Relaxed structures from a DFT study of Ag on Zn's site next to N on O's site in ZnO (P63mc)

They can include metastable forms and reference structures, such as a clean host or a free molecule. Learned potentials proposed many of the starting structures, and made any amorphous part.

A periodic cell (AgNO149Zn149, charge +2, net moment 2 μB), relaxed in r2SCAN:
300
Lattice="16.1778 0 0 -8.0889 14.0103 0 0 0 15.6339" pbc="T T T"
Zn 0.023 1.874 0.007
Zn -1.603 4.689 0.005
Zn 9.703 7.48 0.001
Zn 1.608 10.252 0.005
Zn 4.859 10.251 0.007
Zn 8.096 10.268 0
Zn -6.463 13.073 0
Zn -3.244 13.076 0.001
Zn 6.49 13.065 0.01
O 6.434 1.89 1.946
O 8.051 4.691 1.946
O 0.002 1.872 1.989
O 3.229 1.875 1.97
O 12.968 1.886 1.993
O -1.615 4.675 1.985
O 1.613 4.673 1.975
O 4.84 4.678 1.971
O 11.34 4.689 1.953
O -3.235 7.477 1.969
O 0.001 7.471 1.968
O 3.23 7.475 1.975
O 6.461 7.474 1.97
O 9.701 7.471 1.977
O -4.857 10.276 1.971
O -1.622 10.271 1.969
O 1.615 10.27 1.985
O 4.85 10.27 1.989
O 8.09 10.276 1.978
O 3.232 13.045 1.993
O -6.472 13.074 1.978
O -3.237 13.081 1.977
O -0.009 13.053 1.953
O 6.47 13.077 1.994
Zn 11.346 0.921 2.142
O 9.688 1.879 2.061
Zn 1.628 0.929 2.592
Zn 4.835 0.938 2.606
Zn 7.98 0.895 2.57
Zn 14.589 0.925 2.601
Zn 0.005 3.744 2.603
Zn 3.23 3.74 2.598
Zn 6.452 3.747 2.602
Zn 9.686 3.849 2.57
Zn 12.939 3.774 2.594
Zn 1.616 6.539 2.597
Zn 4.847 6.54 2.598
Zn -1.618 6.553 2.59
Zn 8.077 6.552 2.606
Zn 11.326 6.559 2.605
Zn -3.242 9.344 2.594
Zn -0.013 9.333 2.59
Zn 3.231 9.331 2.603
Zn 6.48 9.333 2.591
Zn 9.709 9.34 2.601
Zn -4.852 12.14 2.601
Zn -1.636 12.13 2.605
Zn 1.583 12.125 2.594
Zn 4.876 12.121 2.601
Zn 8.101 12.135 2.607
O 7.981 0.849 4.517
O 9.727 3.872 4.517
O 1.625 0.922 4.571
O 4.844 0.937 4.58
O 14.555 0.922 4.592
Ag 10.113 1.634 4.555
O -0.017 3.731 4.587
O 3.225 3.741 4.576
O 6.464 3.74 4.58
O 12.934 3.763 4.586
O 1.614 6.54 4.575
O 4.844 6.545 4.576
O 8.081 6.545 4.58
O -1.619 6.555 4.571
O 11.338 6.568 4.582
O -3.243 9.344 4.57
O -0.015 9.332 4.571
O 6.485 9.34 4.57
O 9.708 9.341 4.579
O 3.231 9.357 4.587
O -4.854 12.141 4.579
O -1.637 12.115 4.582
O 1.59 12.136 4.586
O 8.084 12.145 4.588
O 4.861 12.153 4.592
Zn 0.056 1.869 5.205
Zn 3.239 1.875 5.197
Zn 6.481 1.873 5.194
Zn -1.59 4.726 5.215
Zn 1.617 4.675 5.203
Zn 4.845 4.675 5.201
Zn 8.09 4.659 5.194
Zn 11.306 4.716 5.222
Zn -3.23 7.493 5.207
Zn 0.003 7.47 5.207
Zn 3.23 7.47 5.203
Zn 6.466 7.465 5.197
Zn 9.699 7.473 5.198
Zn 1.583 10.222 5.215
Zn 4.88 10.225 5.205
Zn -4.855 10.275 5.202
Zn -1.633 10.259 5.207
Zn 8.1 10.27 5.207
Zn -6.462 13.069 5.207
Zn -3.24 13.082 5.198
Zn -0.049 13.069 5.222
Zn 6.494 13.063 5.247
Zn 13.246 2.066 5.346
Zn 3.216 12.714 5.346
N 10.296 1.528 6.657
O 0.027 1.874 7.177
O 3.209 1.884 7.174
O 6.395 1.885 7.182
O 13.073 1.868 7.24
O 9.308 2.098 7.205
O -1.627 4.664 7.188
O 1.605 4.678 7.179
O 4.833 4.682 7.179
O 8.036 4.727 7.182
O 11.343 4.673 7.208
O -3.219 7.474 7.184
O 0.001 7.472 7.182
O 3.222 7.48 7.179
O 6.444 7.487 7.174
O 9.71 7.465 7.184
O 4.861 10.248 7.177
O -4.847 10.27 7.181
O -1.611 10.258 7.184
O 1.618 10.285 7.188
O 8.093 10.268 7.185
O 3.301 12.963 7.24
O -6.463 13.075 7.185
O -3.228 13.077 7.184
O 0.007 13.059 7.207
O 6.488 13.066 7.219
Zn 1.632 0.925 7.825
Zn 4.784 0.931 7.814
Zn 0.004 3.743 7.82
Zn 3.221 3.747 7.809
Zn 6.439 3.755 7.815
Zn -1.608 6.541 7.822
Zn 1.616 6.539 7.816
Zn 4.836 6.545 7.809
Zn 8.057 6.6 7.814
Zn 11.345 6.58 7.819
Zn -3.235 9.34 7.817
Zn 0.002 9.33 7.822
Zn 3.232 9.333 7.82
Zn 6.486 9.332 7.825
Zn 9.717 9.338 7.81
Zn -4.847 12.134 7.81
Zn -1.644 12.103 7.819
Zn 8.127 12.12 7.83
Zn 11.663 0.739 7.935
Zn 7.795 0.808 7.921
Zn 14.69 0.896 7.897
Zn 12.952 3.764 7.886
Zn 9.668 4.053 7.921
Zn 4.951 12.048 7.897
Zn 1.598 12.119 7.886
O 1.616 0.93 9.797
O 4.853 0.934 9.79
O 8.084 0.93 9.828
O 11.346 0.922 9.815
O 14.564 0.927 9.848
O -0.003 3.73 9.793
O 3.23 3.735 9.785
O 6.47 3.736 9.792
O 9.707 3.742 9.828
O 12.94 3.724 9.841
O -1.618 6.533 9.794
O 1.616 6.539 9.79
O 4.852 6.543 9.785
O 8.089 6.538 9.79
O 11.326 6.531 9.792
O -3.234 9.339 9.79
O 0.004 9.342 9.794
O 3.239 9.346 9.793
O 6.473 9.344 9.797
O 9.71 9.338 9.785
O -4.85 12.14 9.785
O -1.611 12.144 9.792
O 4.861 12.142 9.848
O 8.096 12.138 9.802
O 1.627 12.15 9.841
Zn 3.233 1.872 10.423
Zn 6.445 1.884 10.45
Zn 9.711 1.866 10.435
Zn -1.602 4.677 10.439
Zn 1.618 4.673 10.42
Zn 4.841 4.677 10.411
Zn 8.061 4.685 10.45
Zn -3.232 7.475 10.423
Zn 0.001 7.472 10.423
Zn 3.233 7.471 10.42
Zn 6.466 7.472 10.423
Zn 9.707 7.476 10.418
Zn -4.852 10.273 10.419
Zn -1.619 10.269 10.423
Zn 1.62 10.257 10.439
Zn 8.098 10.266 10.429
Zn -6.46 13.072 10.429
Zn -3.239 13.074 10.418
Zn 0.022 1.877 10.452
Zn 12.964 1.872 10.502
Zn 11.335 4.686 10.467
Zn 4.856 10.251 10.452
Zn -0.009 13.059 10.467
Zn 3.243 13.055 10.502
Zn 6.497 13.061 10.469
O 0.004 1.871 12.42
O 3.234 1.871 12.395
O 6.47 1.869 12.414
O 9.719 1.861 12.418
O -1.613 4.671 12.409
O 1.615 4.671 12.395
O 4.846 4.674 12.386
O 8.087 4.67 12.414
O 11.322 4.671 12.43
O -3.234 7.471 12.395
O 0 7.472 12.397
O 3.233 7.474 12.395
O 6.468 7.472 12.395
O 9.706 7.474 12.39
O -4.853 10.274 12.393
O -1.617 10.273 12.395
O 1.62 10.269 12.409
O 4.852 10.269 12.42
O 8.09 10.271 12.402
O -6.468 13.077 12.402
O -3.237 13.076 12.39
O -0.002 13.078 12.43
O 6.479 13.071 12.435
O 12.935 1.859 12.469
O 3.239 13.087 12.468
Zn 1.627 0.931 13.035
Zn 4.842 0.928 13.022
Zn 8.082 0.938 13.036
Zn 14.582 0.926 13.049
Zn 0.008 3.742 13.041
Zn 3.233 3.739 13.023
Zn 6.454 3.746 13.023
Zn 9.7 3.74 13.036
Zn 12.952 3.754 13.039
Zn -1.617 6.545 13.028
Zn 1.618 6.538 13.023
Zn 4.849 6.539 13.023
Zn 8.089 6.55 13.022
Zn 11.323 6.556 13.029
Zn -3.237 9.341 13.021
Zn -0.005 9.336 13.028
Zn 3.234 9.33 13.041
Zn 6.478 9.334 13.035
Zn 9.711 9.34 13.026
Zn -4.851 12.138 13.026
Zn -1.635 12.135 13.029
Zn 1.607 12.125 13.038
Zn 4.871 12.127 13.048
Zn 8.107 12.132 13.041
Zn 11.317 0.938 13.107
O 1.62 0.93 15.01
O 4.841 0.927 14.995
O 8.079 0.936 15.023
O 14.577 0.926 15.029
O -0.001 3.737 15.016
O 3.232 3.737 14.998
O 6.458 3.743 14.993
O 9.7 3.743 15.023
O 12.949 3.754 15.016
O -1.621 6.544 15.004
O 1.617 6.539 15
O 4.85 6.541 14.998
O 8.089 6.552 14.995
O 11.32 6.553 15
O -3.239 9.342 14.996
O -0.006 9.34 15.004
O 3.234 9.34 15.016
O 6.476 9.339 15.01
O 9.708 9.341 15.001
O -4.854 12.14 15.001
O -1.632 12.138 15
O 1.606 12.127 15.016
O 4.869 12.131 15.029
O 8.096 12.138 15.016
O 11.318 0.938 15.132
Zn 3.236 1.873 15.627
Zn 6.438 1.881 15.609
Zn 9.651 1.9 15.627
Zn 13 1.904 15.596
Zn 1.622 4.675 15.631
Zn 4.842 4.676 15.63
Zn 8.061 4.692 15.609
Zn 11.326 4.695 15.613
Zn -3.237 7.481 15.627
Zn 0.001 7.471 15.624
Zn 3.233 7.466 15.631
Zn 6.467 7.469 15.627
Zn -4.854 10.274 15.628
Zn -1.626 10.271 15.627
Zn 3.234 13.008 15.596
Zn -0.021 13.062 15.613

A periodic cell (AgNO149Zn149, net moment 2 μB), relaxed in r2SCAN:
300
Lattice="16.1778 0 0 -8.0889 14.0103 0 0 0 15.6339" pbc="T T T"
Zn -0.051 1.896 0.006
Zn 3.272 1.857 0.021
Zn 6.488 1.872 0.002
Zn 9.701 1.873 0.004
Zn 12.909 1.882 0.006
Zn -1.648 4.69 0.006
Zn 4.852 4.671 -0.001
Zn -3.244 7.473 0.004
Zn 0.001 7.469 0
Zn 3.231 7.472 0.001
Zn 6.467 7.473 0.001
Zn -4.85 10.255 0.002
Zn -1.612 10.27 -0.001
Zn 1.62 10.272 0.002
Zn 4.85 10.277 0.001
Zn 8.086 10.273 -0.001
Zn -6.445 13.048 0.021
Zn 0.005 13.072 -0.001
Zn 3.238 13.075 0
O -0.035 1.887 2.005
O 3.245 1.873 1.994
O 6.47 1.869 1.978
O 9.698 1.872 1.98
O 12.923 1.875 1.984
O -1.634 4.682 1.984
O 1.613 4.67 1.978
O 4.849 4.671 1.975
O 8.082 4.673 1.974
O 11.313 4.675 1.976
O -3.244 7.476 1.98
O -0.003 7.473 1.978
O 3.233 7.473 1.978
O 6.468 7.473 1.977
O 9.7 7.475 1.974
O -4.855 10.273 1.978
O -1.618 10.273 1.977
O 1.617 10.273 1.979
O 4.85 10.274 1.978
O 8.085 10.276 1.975
O -6.472 13.064 1.994
O -3.236 13.075 1.974
O 0 13.076 1.977
O 3.232 13.077 1.978
O 6.468 13.078 1.978
Zn 1.598 0.944 2.584
Zn 4.86 0.928 2.613
Zn 8.087 0.932 2.607
Zn 11.312 0.933 2.609
Zn 14.536 0.936 2.61
Zn 3.23 3.746 2.611
Zn 6.468 3.738 2.604
Zn 9.7 3.739 2.606
Zn 12.93 3.742 2.609
Zn -0.014 3.754 2.61
Zn -1.624 6.547 2.609
Zn 1.615 6.54 2.604
Zn 4.85 6.54 2.605
Zn 8.085 6.539 2.605
Zn 11.317 6.541 2.606
Zn -3.236 9.341 2.607
Zn 0 9.34 2.607
Zn 3.234 9.34 2.608
Zn 6.467 9.341 2.605
Zn 9.703 9.341 2.604
Zn -4.846 12.138 2.613
Zn -1.615 12.14 2.602
Zn 1.617 12.141 2.607
Zn 4.849 12.143 2.604
Zn 8.077 12.141 2.611
O 1.613 0.936 4.568
O 4.853 0.933 4.587
O 8.087 0.932 4.583
O 11.319 0.933 4.586
O 14.551 0.934 4.587
O -0.005 3.742 4.587
O 3.233 3.738 4.586
O 6.469 3.737 4.58
O 9.702 3.737 4.583
O 12.936 3.739 4.586
O -1.62 6.542 4.586
O 1.616 6.541 4.581
O 4.851 6.539 4.582
O 8.086 6.539 4.582
O 11.32 6.54 4.583
O -3.236 9.341 4.583
O 0 9.34 4.584
O 3.235 9.34 4.585
O 6.468 9.34 4.582
O 9.704 9.339 4.58
O -4.854 12.141 4.587
O -1.616 12.14 4.578
O 1.617 12.141 4.584
O 4.85 12.141 4.581
O 8.085 12.142 4.586
Zn -0.005 1.87 5.201
Zn 3.228 1.866 5.205
Zn 6.472 1.871 5.209
Zn 9.703 1.869 5.212
Zn 12.935 1.871 5.213
Zn -1.625 4.673 5.213
Zn 1.613 4.674 5.209
Zn 4.853 4.672 5.209
Zn 8.086 4.672 5.212
Zn 11.319 4.672 5.213
Zn -3.239 7.473 5.212
Zn -0.001 7.472 5.213
Zn 3.233 7.472 5.212
Zn 6.468 7.473 5.211
Zn 9.703 7.472 5.212
Zn -4.856 10.27 5.208
Zn -1.617 10.273 5.211
Zn 1.617 10.273 5.213
Zn 4.852 10.275 5.212
Zn 8.086 10.272 5.209
Zn -6.474 13.082 5.205
Zn -3.232 13.073 5.206
Zn 0 13.075 5.211
Zn 3.234 13.075 5.213
Zn 6.465 13.077 5.209
O 0 1.867 7.18
O 3.234 1.866 7.184
O 6.476 1.87 7.184
O 9.707 1.868 7.188
O 12.94 1.869 7.188
O -1.621 4.669 7.188
O 1.614 4.673 7.183
O 4.856 4.672 7.184
O 8.088 4.67 7.188
O 11.323 4.67 7.19
O -3.236 7.47 7.188
O 0 7.471 7.19
O 3.234 7.471 7.19
O 6.47 7.472 7.188
O 9.705 7.471 7.188
O -4.854 10.267 7.184
O -1.616 10.272 7.188
O 1.618 10.273 7.19
O 4.853 10.275 7.19
O 8.088 10.269 7.184
O -6.471 13.076 7.184
O -3.229 13.071 7.179
O 0.001 13.074 7.188
O 3.236 13.075 7.19
O 6.466 13.076 7.183
Zn 1.613 0.936 7.813
Zn 4.858 0.93 7.798
Zn 8.091 0.932 7.814
Zn 11.325 0.934 7.817
Zn 14.56 0.935 7.812
Zn -0.002 3.734 7.812
Zn 3.234 3.741 7.801
Zn 6.471 3.736 7.817
Zn 9.706 3.736 7.816
Zn 12.941 3.736 7.819
Zn -1.618 6.536 7.817
Zn 1.617 6.536 7.821
Zn 4.852 6.538 7.817
Zn 8.087 6.538 7.816
Zn 11.323 6.537 7.816
Zn -3.234 9.337 7.814
Zn 0.001 9.338 7.817
Zn 3.236 9.339 7.817
Zn 6.47 9.339 7.817
Zn 9.705 9.339 7.817
Zn -4.849 12.138 7.798
Zn -1.615 12.139 7.818
Zn 1.619 12.141 7.817
Zn 4.853 12.143 7.821
Zn 8.083 12.14 7.8
O 1.621 0.931 9.797
O 4.871 0.923 9.771
O 8.096 0.931 9.79
O 11.327 0.932 9.792
O 14.56 0.929 9.784
O 0.003 3.737 9.784
O 3.235 3.75 9.775
O 6.47 3.735 9.794
O 9.707 3.736 9.793
O 12.944 3.734 9.795
O -1.616 6.535 9.792
O 1.619 6.536 9.798
O 4.853 6.539 9.794
O 8.088 6.537 9.794
O 11.323 6.536 9.793
O -3.23 9.334 9.79
O 0.003 9.336 9.794
O 3.237 9.338 9.795
O 6.469 9.338 9.794
O 9.706 9.34 9.794
O -4.836 12.131 9.771
O -1.611 12.137 9.795
O 1.622 12.14 9.794
O 4.855 12.141 9.798
O 8.076 12.134 9.775
Zn -0.002 1.868 10.438
Zn 3.251 1.874 10.373
Zn 6.477 1.865 10.415
Zn 9.712 1.868 10.418
Zn 12.949 1.865 10.425
Zn -1.613 4.664 10.425
Zn 1.615 4.665 10.425
Zn 4.852 4.67 10.421
Zn 8.089 4.669 10.42
Zn 11.327 4.668 10.422
Zn -3.234 7.466 10.418
Zn -0.001 7.468 10.422
Zn 3.235 7.47 10.422
Zn 6.471 7.471 10.419
Zn 9.707 7.471 10.42
Zn -4.849 10.269 10.415
Zn -1.615 10.269 10.419
Zn 1.619 10.272 10.42
Zn 4.854 10.274 10.422
Zn 8.087 10.274 10.421
Zn -6.469 13.058 10.373
Zn -3.232 13.073 10.413
Zn 0.005 13.075 10.419
Zn 3.238 13.077 10.422
Zn 6.474 13.08 10.425
O 3.421 1.96 12.316
O -6.459 12.868 12.316
O -0.131 1.943 12.375
O 6.517 1.872 12.392
O 9.711 1.871 12.395
O 12.912 1.869 12.399
O -1.635 4.694 12.399
O 1.619 4.67 12.407
O 4.87 4.693 12.4
O 8.092 4.672 12.398
O 11.32 4.671 12.399
O -3.237 7.465 12.395
O 0.003 7.473 12.401
O 3.234 7.474 12.402
O 6.472 7.471 12.398
O 9.705 7.467 12.398
O -4.835 10.231 12.392
O 8.076 10.246 12.4
O -1.61 10.268 12.399
O 1.62 10.272 12.398
O 4.85 10.273 12.402
O -3.223 13.068 12.397
O 0.008 13.071 12.399
O 3.235 13.072 12.401
O 6.471 13.073 12.407
Zn 4.915 0.925 13.02
Zn 8.113 0.926 13.029
Zn 11.316 0.929 13.03
Zn 14.536 0.938 13.037
Zn 6.476 3.736 13.02
Zn 9.707 3.736 13.024
Zn 12.942 3.735 13.022
Zn -0.017 3.753 13.037
Zn 3.252 3.764 13.026
Zn -1.619 6.546 13.03
Zn 1.617 6.538 13.028
Zn 8.089 6.537 13.024
Zn 11.324 6.536 13.024
Zn 4.855 6.551 13.03
Zn -3.218 9.322 13.029
Zn 0.007 9.337 13.028
Zn 3.234 9.34 13.028
Zn 6.46 9.331 13.03
Zn 9.708 9.335 13.02
Zn -4.816 12.091 13.02
Zn -1.604 12.133 13.025
Zn 1.623 12.136 13.028
Zn 4.852 12.141 13.028
Zn 8.072 12.112 13.026
Ag 1.733 0.866 13.163
O 4.876 0.931 15.003
O 8.092 0.928 15.007
O 11.307 0.93 15.009
O 14.515 0.945 15.02
O 3.234 3.721 15.01
O 6.466 3.736 15.002
O 9.696 3.737 15.004
O 12.924 3.745 15.004
O -0.033 3.768 15.02
O 1.619 6.531 15.008
O 4.849 6.537 15.009
O 8.082 6.541 15.004
O 11.317 6.545 15.004
O -1.624 6.554 15.009
O -3.23 9.338 15.007
O 0.005 9.337 15.006
O 3.237 9.338 15.007
O 6.469 9.342 15.009
O 9.703 9.343 15.002
O -4.841 12.122 15.003
O -1.612 12.138 15.004
O 1.622 12.138 15.006
O 4.859 12.143 15.008
O 8.1 12.149 15.01
N 1.578 0.956 15.209
Zn 1.608 4.66 15.632
Zn 8.082 4.674 15.63
Zn 11.31 4.678 15.632
Zn 9.699 7.474 15.63
Zn -3.228 13.071 15.629
Zn 6.474 13.088 15.632

A periodic cell (AgNO149Zn149, charge -1, net moment 1 μB), relaxed in r2SCAN:
300
Lattice="16.1778 0 0 -8.0889 14.0103 0 0 0 15.6339" pbc="T T T"
Zn 6.489 1.877 0
Zn 9.706 1.873 0.006
Zn 12.923 1.877 0
Zn -1.636 4.682 0
Zn 4.87 4.682 0
Zn -3.24 7.47 0.006
Zn 0.002 7.471 0
Zn 3.232 7.471 0
Zn 6.474 7.47 0.006
Zn -4.852 10.253 0
Zn -1.618 10.277 0
Zn 1.617 10.274 0.003
Zn 4.852 10.277 0
Zn 8.087 10.253 0
Zn -0.003 13.075 0
Zn 3.237 13.075 0
O -0.03 1.885 1.992
O 3.264 1.885 1.991
O 6.485 1.872 1.981
O 9.706 1.871 1.984
O 12.927 1.872 1.981
O -1.629 4.681 1.981
O 1.617 4.676 1.975
O 4.863 4.681 1.981
O 8.092 4.673 1.976
O 11.32 4.673 1.976
O -3.239 7.471 1.984
O -0.001 7.476 1.979
O 3.235 7.476 1.979
O 6.473 7.471 1.984
O 9.706 7.468 1.976
O -4.85 10.26 1.981
O -1.615 10.272 1.979
O 1.617 10.274 1.982
O 4.85 10.272 1.979
O 8.084 10.26 1.981
O -6.472 13.043 1.992
O -3.231 13.073 1.975
O 0.003 13.075 1.979
O 3.231 13.075 1.979
O 6.465 13.073 1.975
Zn 1.617 0.934 2.526
Zn 4.861 0.934 2.593
Zn 8.092 0.931 2.607
Zn 11.32 0.931 2.607
Zn 14.551 0.934 2.593
Zn -0.004 3.743 2.593
Zn 3.239 3.743 2.593
Zn 6.474 3.738 2.602
Zn 9.706 3.738 2.607
Zn 12.938 3.738 2.602
Zn -1.618 6.543 2.607
Zn 1.617 6.539 2.598
Zn 4.852 6.543 2.607
Zn 8.09 6.537 2.607
Zn 11.322 6.537 2.607
Zn -3.232 9.338 2.607
Zn 0 9.341 2.608
Zn 3.234 9.341 2.608
Zn 6.466 9.338 2.607
Zn 9.706 9.337 2.602
Zn -4.85 12.136 2.593
Zn -1.618 12.142 2.598
Zn 1.617 12.141 2.608
Zn 4.852 12.142 2.598
Zn 8.084 12.135 2.593
O 1.617 0.934 4.536
O 4.86 0.933 4.577
O 8.092 0.932 4.584
O 11.32 0.932 4.584
O 14.552 0.933 4.577
O -0.003 3.743 4.577
O 3.238 3.743 4.577
O 6.475 3.739 4.58
O 9.706 3.737 4.585
O 12.937 3.739 4.58
O -1.618 6.543 4.584
O 1.617 6.546 4.577
O 4.852 6.543 4.584
O 8.089 6.538 4.585
O 11.323 6.538 4.585
O -3.232 9.338 4.584
O 0.001 9.341 4.586
O 3.234 9.341 4.586
O 6.467 9.338 4.584
O 9.706 9.335 4.58
O -4.849 12.137 4.577
O -1.612 12.139 4.577
O 1.617 12.141 4.586
O 4.846 12.139 4.577
O 8.084 12.137 4.577
Zn 0.007 1.864 5.176
Zn 3.227 1.864 5.176
Zn 6.472 1.87 5.202
Zn 9.706 1.869 5.213
Zn 12.94 1.87 5.202
Zn -1.621 4.671 5.202
Zn 1.617 4.673 5.193
Zn 4.855 4.671 5.202
Zn 8.089 4.671 5.215
Zn 11.323 4.671 5.215
Zn -3.237 7.472 5.213
Zn 0 7.472 5.212
Zn 3.234 7.472 5.212
Zn 6.471 7.472 5.213
Zn 9.706 7.472 5.215
Zn -4.855 10.272 5.202
Zn -1.618 10.275 5.212
Zn 1.617 10.274 5.215
Zn 4.852 10.275 5.212
Zn 8.089 10.272 5.202
Zn -6.472 13.085 5.176
Zn -3.233 13.075 5.193
Zn -0.001 13.075 5.212
Zn 3.235 13.075 5.212
Zn 6.468 13.075 5.193
O 0.001 1.867 7.16
O 3.233 1.867 7.16
O 6.476 1.872 7.177
O 9.706 1.869 7.189
O 12.936 1.872 7.177
O -1.624 4.673 7.177
O 1.617 4.678 7.167
O 4.859 4.673 7.177
O 8.089 4.671 7.19
O 11.323 4.671 7.19
O -3.237 7.472 7.189
O 0 7.473 7.189
O 3.234 7.473 7.189
O 6.471 7.472 7.189
O 9.706 7.471 7.19
O -4.854 10.268 7.177
O -1.617 10.275 7.189
O 1.617 10.274 7.192
O 4.852 10.274 7.189
O 8.089 10.268 7.177
O -6.472 13.079 7.16
O -3.229 13.073 7.167
O 0 13.075 7.189
O 3.234 13.075 7.189
O 6.464 13.072 7.167
Zn 1.617 0.934 7.802
Zn 4.852 0.933 7.788
Zn 8.086 0.935 7.816
Zn 11.326 0.935 7.816
Zn 14.56 0.933 7.788
Zn 0.001 3.737 7.788
Zn 3.233 3.737 7.788
Zn 6.469 3.735 7.817
Zn 9.706 3.736 7.82
Zn 12.943 3.735 7.817
Zn -1.618 6.536 7.816
Zn 1.617 6.535 7.819
Zn 4.852 6.536 7.816
Zn 8.088 6.538 7.82
Zn 11.324 6.538 7.82
Zn -3.238 9.342 7.816
Zn -0.002 9.34 7.82
Zn 3.236 9.34 7.82
Zn 6.472 9.342 7.816
Zn 9.706 9.343 7.817
Zn -4.853 12.143 7.788
Zn -1.621 12.144 7.819
Zn 1.617 12.144 7.82
Zn 4.855 12.144 7.819
Zn 8.087 12.143 7.788
O 1.617 0.934 9.782
O 4.867 0.923 9.755
O 8.09 0.933 9.79
O 11.322 0.933 9.79
O 14.545 0.923 9.755
O 6.468 3.735 9.791
O 9.706 3.737 9.795
O 12.944 3.735 9.791
O 0.002 3.754 9.755
O 3.233 3.754 9.755
O -1.618 6.54 9.79
O 1.617 6.541 9.794
O 4.853 6.541 9.79
O 8.089 6.538 9.795
O 11.323 6.538 9.795
O -3.234 9.339 9.79
O -0.001 9.34 9.796
O 3.235 9.34 9.796
O 6.468 9.339 9.79
O 9.706 9.343 9.791
O -4.837 12.135 9.755
O -1.616 12.141 9.794
O 1.617 12.142 9.796
O 4.85 12.141 9.794
O 8.072 12.135 9.755
Zn -0.015 1.876 10.392
Zn 3.249 1.876 10.392
Zn 6.463 1.863 10.424
Zn 9.706 1.867 10.421
Zn 12.949 1.863 10.424
Zn -1.61 4.666 10.424
Zn 1.617 4.663 10.418
Zn 4.844 4.666 10.424
Zn 8.084 4.668 10.425
Zn 11.328 4.668 10.425
Zn -3.236 7.473 10.421
Zn -0.002 7.47 10.423
Zn 3.236 7.47 10.423
Zn 6.47 7.473 10.421
Zn 9.706 7.477 10.425
Zn -4.854 10.284 10.424
Zn -1.621 10.275 10.423
Zn 1.617 10.274 10.422
Zn 4.856 10.275 10.423
Zn 8.088 10.284 10.424
Zn -6.472 13.06 10.392
Zn -3.243 13.08 10.418
Zn -0.002 13.079 10.423
Zn 3.237 13.079 10.423
Zn 6.477 13.08 10.418
O -0.234 2.003 12.305
O 3.468 2.003 12.305
O -6.472 12.807 12.305
O 6.522 1.87 12.393
O 9.706 1.871 12.396
O 12.89 1.87 12.393
O -1.646 4.714 12.393
O 1.617 4.681 12.395
O 4.881 4.714 12.393
O 8.092 4.673 12.4
O 11.32 4.672 12.4
O -3.238 7.471 12.396
O 0.002 7.48 12.401
O 3.232 7.48 12.401
O 6.473 7.471 12.396
O 9.706 7.468 12.4
O -4.83 10.228 12.393
O 8.064 10.228 12.393
O -1.611 10.273 12.401
O 1.617 10.274 12.4
O 4.845 10.273 12.401
O -3.227 13.071 12.395
O 0.004 13.07 12.401
O 3.23 13.07 12.401
O 6.461 13.071 12.395
Zn 4.89 0.933 13.033
Zn 8.105 0.927 13.034
Zn 11.307 0.927 13.034
Zn 14.522 0.933 13.033
Zn 6.465 3.733 13.016
Zn 9.706 3.735 13.023
Zn 12.947 3.733 13.016
Zn -0.019 3.769 13.033
Zn 3.253 3.769 13.033
Zn 1.617 6.54 13.03
Zn 8.088 6.539 13.023
Zn 11.324 6.539 13.023
Zn -1.621 6.556 13.034
Zn 4.855 6.556 13.034
Zn -3.222 9.329 13.034
Zn 0.003 9.342 13.032
Zn 3.231 9.342 13.032
Zn 6.456 9.329 13.034
Zn 9.706 9.347 13.016
Zn -4.834 12.11 13.033
Zn -1.617 12.142 13.03
Zn 1.617 12.138 13.032
Zn 4.851 12.142 13.03
Zn 8.069 12.11 13.033
Ag 1.617 0.934 13.051
O 4.896 0.939 15.01
O 8.102 0.93 15.012
O 11.31 0.93 15.012
O 14.516 0.939 15.01
O 6.481 3.742 15.001
O 9.706 3.736 15.005
O 12.931 3.742 15.001
O -0.027 3.771 15.01
O 3.261 3.771 15.01
O 1.617 6.539 15.009
O 8.088 6.538 15.005
O 11.324 6.538 15.005
O -1.621 6.552 15.012
O 4.856 6.552 15.012
O -3.225 9.331 15.012
O 0.002 9.342 15.01
O 3.233 9.342 15.01
O 6.46 9.331 15.012
O 9.706 9.328 15.001
O -4.837 12.102 15.01
O -1.618 12.142 15.009
O 1.617 12.14 15.01
O 4.852 12.142 15.009
O 8.071 12.102 15.01
N 1.617 0.934 15.196
Zn -0.002 1.869 15.607
Zn 3.237 1.869 15.607
Zn 1.617 4.653 15.623
Zn 8.092 4.673 15.63
Zn 11.32 4.673 15.63
Zn 9.706 7.468 15.63
Zn -6.472 13.074 15.607
Zn -3.251 13.085 15.623
Zn 6.485 13.085 15.623
